{"compound": "HfO₂ (hafnia)", "space_group": "Pca2₁", "system": "(F_O + Zr_Hf) complex, charge 0, spin 1/2, on the O site with 3 Hf at a mean 2.10 Å, about C1 symmetry, nucleus: O with 2 Hf at 2.01 to 2.09 Å and 1 Zr at 2.20 Å, 2.2 Å from the atom with the most spin", "method": "hybrid DFT (HSE06)", "remark": "the electron may be partly the host's own", "¹⁷O A_iso [MHz]": -3.98, "electron–nuclear dipolar coupling constant T for ¹⁷O (A∥ = A_iso + 2T) [MHz]": -4.52, "¹⁷O CQ [MHz]": 1.89, "EFG asymmetry parameter η": 0.55, "integrated spin magnetization in the atom's Voronoi volume [electrons]": 0.058, "p contribution to the site's PAW-sphere spin magnetisation [electrons]": 0.015}